## homogeneous gas-phase protolytic reaction between Ta(OH)$_{3}$F$_{2}$ and H$_{2}$O producing Ta(OH)$_{4}$F and HF
collision-limit rate theory on ωB97M-V//ωB97X-D3(BJ) results
remark: this method missed its lab check on rates; no saddle was found, and the real rate may be far lower
log10 of an upper bound on the rate constant in cm³ molecule⁻¹ s⁻¹ (100 °C, high-pressure limit): -15.4
log10 of an upper bound on the rate constant in cm³ molecule⁻¹ s⁻¹ (200 °C, high-pressure limit): -14.2
log10 of an upper bound on the rate constant in cm³ molecule⁻¹ s⁻¹ (300 °C, high-pressure limit): -13.4
log10 of an upper bound on the rate constant in cm³ molecule⁻¹ s⁻¹ (400 °C, high-pressure limit): -12.9

## a-In–Ga–Zn–O with cation ratio In:Ga:Zn = 1:1:4, O atom (bonded to 1 In and 3 Zn; to 1 In and 2 Zn without the defect; 2.58 Å from the defect) at interstitial H (charge -1; as H on metal; nearest metals Zn at 1.6 Å, Zn at 1.7 Å, In at 2.9 Å, In at 2.9 Å and Zn at 3.0 Å)
HSE06 on r2SCAN geometries results
remark: such values missed their lab check; a learned potential made the glass; usually not the lowest form at this charge
quadrupole coupling C_Q of ¹⁷O: 2.67 MHz

## TaN (P-62m), Mg on Ta's site, the lowest of the inequivalent sites
DFT-r2SCAN results
remark: not checked against measurements; may not be converged with the cell's size
solution energy (against bulk Mg and bulk Ta): 0.47 eV

## regular O atom (as a self-trapping site) near the interface of amorphous HfO2 on amorphous SiO2, z = 4.6 Å into a-HfO$_{2}$ (z = 0 at interface 2), bonding neighbors: 2 Hf
HISS results
remark: one site in one model; a metastable level in HSE06; the glass itself may hold the carrier; the same calculation in HSE06 missed its lab check
transition level above valence band of amorphous HfO2 (+1/0): 0.91 eV